{"formula": "Σ59 (553)[1-10] symmetric tilt grain boundary in fcc Au", "xc": "PBEsol + Landauer transport", "remark": "the same calculation in r2SCAN missed its lab check", "RA product [fΩ m²]": 0.305, "average probability of electron reflection [%]": 20.8, "Landauer G/A [×10¹⁵ S/m²]": 0.6818}